Simulation summary

r2SCAN predicts that LiTaO2 (space group P6_3/mmc) (temperature: 300) has a four-phonon contribution to the total scattering rate of heat-carrying phonons at 300 K (BTE, r2SCAN) of 26 % and a phonon mean free path at which the normalized cumulative κ_L reaches 0.5 (BTE with r2SCAN, T = 300 K) of 18.1 nm. r2SCAN predicts that Na2Nb2TeS3 (space group P3m1) (temperature: 300) has a four-phonon contribution to the total scattering rate of heat-carrying phonons at 300 K (BTE, r2SCAN) of 6 % and a phonon mean free path at which the normalized cumulative κ_L reaches 0.5 (BTE with r2SCAN, T = 300 K) of 31.4 nm.